Simulation summary

compound & space group & system & theory & calculated band gap [eV] \\
\hline
ZrHfAlC & P$\bar{3}$m1 & constrained to the ZrNbAlC lattice & PBEsol & 0.00 \\